the gas-phase reaction HfF4(SMe2) → HfF4 + Me2S by PBE0-D3(BJ) => Hf-S distance to the leaving ligand in the reactant 2.816 Å, total Wiberg-Mayer bond order to the leaving ligand 0.33, relaxed force constant of the bond that breaks 56 N/m, Bader charge on the leaving ligand in the reactant 0.11 e, electronic dissociation energy to unrelaxed fragments 100 kJ/mol
gas-phase reaction Hf(NMe2)4(SMe2) → Hf(NMe2)4 + Me2S by PBE0-D3(BJ) => Hf-S distance to the leaving ligand in the reactant 2.922 Å, total Wiberg-Mayer bond order to the leaving ligand 0.24, relaxed force constant of the bond that breaks 31 N/m, Bader charge on the leaving ligand in the reactant 0.04 e, electronic dissociation energy to unrelaxed fragments 74 kJ/mol